DFT results

Crystal, Symmetry, System, Functional, "g(E_F), electronic density of states per atom at the Fermi level [states/(eV atom)]"
TaN, P-6m2, "randomly placed Al atoms on Ta sites, 2.9 per 100 lattice sites, or 6% of the Ta sites", LDA on PBEsol geometries, 0.25